DFT results

Formula; Symmetry; Case; Functional; Energy relative to the P2/m order with 46% unlike pairs [meV/atom]
Sr2LuInTe4; Cmmm; P2/m order with 62% unlike pairs; PET-OMat-S (machine-learned potential); -59.13